Simulation summary

Crystal  Symmetry  Case  Method  Result
SnSi4C5  P3m1  +1.5% biaxial strain in the (11-20) plane, other dimensions held  GFN1-xTB (tight binding)  strain energy per atom 7.768 meV per atom; average in-plane stress (σxx + σyy)/2 (tensile > 0) 6.894 GPa
Co3Ni4Cu  P4mm  +2% uniaxial deformation along [100]  PET-OMat-S (machine-learned potential)  strain energy per atom 2.952 meV per atom; stress along the uniaxial loading direction (positive for tension) 4.199 GPa